{"formula": "wurtzite ZnTe", "sg": "P63mc", "case": "-0.8% biaxial strain in the (10-10) plane", "xc": "DFT (LDA)", "electron effective mass [m_0]": 0.07, "experiment": "unstrained ZnTe (F-43m): electron mass 0.116 m_e (magneto-optical)"}
{"formula": "LiMg2AlSe4", "sg": "I-4", "xc": "DFT-PBEsol", "remark": "without LO-TO splitting", "maximum zone-center phonon frequency (no LO-TO splitting) [cm^-1]": 380}
{"formula": "spinel CoCr2O4", "sg": "Fd-3m", "xc": "DFT-r2SCAN", "remark": "not the ground state", "net magnetic moment μ [Bohr magnetons per atom]": 1.29, "experiment": "saturation moment per atom 0.0257 μB (spinel, 0 K)"}
{"formula": "MgMn2SnO6", "sg": "R3", "xc": "DFT-r2SCAN", "lattice parameter a [Å]": 5.154, "c-axis length [Å]": 13.99, "volumetric mass density [g/cm³]": 5.400, "mean NN distance [Å]": 1.984}
{"formula": "orthorhombic BaSi2", "case": "biaxially strained by -0.75% in the (010) plane", "xc": "DFT-r2SCAN", "electron effective mass [m_0]": 0.39}
{"formula": "KSc2NbO6", "sg": "C2/m", "xc": "SevenNet-0 (machine-learned potential)", "minimum optical phonon frequency ω_min at the Γ point (imaginary modes negative) [cm^-1]": -93.10}
{"formula": "VNb2Cr2N5", "sg": "Imm2", "xc": "DFT-PBEsol", "mean atomic volume [Å³/atom]": 9.3}
{"formula": "Sr3Au2Sn3Pb", "sg": "P1", "case": "P1-ordered, unlike-pair fraction 50%", "xc": "DFT-PBEsol", "volumetric mass density [g/cm³]": 7.957, "mean NN distance [Å]": 2.933, "lattice parameter a [Å]": 6.261, "lattice constant b [Å]": 9.317, "c-axis length [Å]": 9.939}
{"formula": "Nd2S2Te", "sg": "I4/mmm", "xc": "PET-OMat-S (machine-learned potential)", "elastic stiffness constant C11 [GPa]": 64.42, "elastic stiffness constant C12 [GPa]": 36.80, "elastic stiffness constant C13 [GPa]": 18.25, "elastic stiffness constant C33 [GPa]": 73.10, "elastic stiffness constant C44 [GPa]": -24.15}
{"formula": "C9H6AuClN3PS3", "sg": "P-1", "case": "pressure: 6 GPa", "xc": "M11-L", "calculated band gap [eV]": 2.71}
{"formula": "LuSc3O6", "sg": "R-3", "xc": "MACE-MPA-0 (machine-learned potential)", "formation enthalpy [eV/atom]": -3.64}
{"formula": "Pb2CdSnSe4", "sg": "R-3m", "xc": "DFT-PBEsol", "remark": "doubtful: the gap is so narrow that the bands may be crossed or inverted", "calculated minimum direct band gap [eV]": 0.088}
{"formula": "Fe2CoPd", "sg": "P-6m2", "case": "same cell size and shape as Fe2CoNi", "xc": "DFT-PBEsol", "mean NN distance [Å]": 2.409, "average Pd-site bond length (12 nearest neighbors) [Å]": 2.516}
{"formula": "FeCoPd2", "sg": "Pmmm", "xc": "WC", "mean density of states in a window of roughly ±0.2 eV centred on EF [states/eV per atom]": 0.998, "average band velocity magnitude at EF [10⁵ m/s]": 2.771, "degree of spin polarisation around EF [%]": -72.03, "largest on-site spin moment [μB]": 2.898}
{"formula": "Pb3Sn3S4Se2", "sg": "P3m1", "xc": "CAM-B3LYP", "remark": "doubtful: it relaxed to a cell whose proportions differ from the given one's by over 8%", "calculated band gap [eV]": 3.13}
{"formula": "NbAlF3", "sg": "Pm-3m", "case": "same cell size and shape as NbInF3", "xc": "DFT (LDA)", "mean density of states in a window of roughly ±0.2 eV centred on EF [states/eV per atom]": 1.309}